Formula	Space group	Functional	Mean nearest-neighbour (NN) distance of molybdenum for a coordination number of 5 [angstrom]
triclinic ordered Mo0.5W0.5C	P-1, no. 2	PBEsol	2.133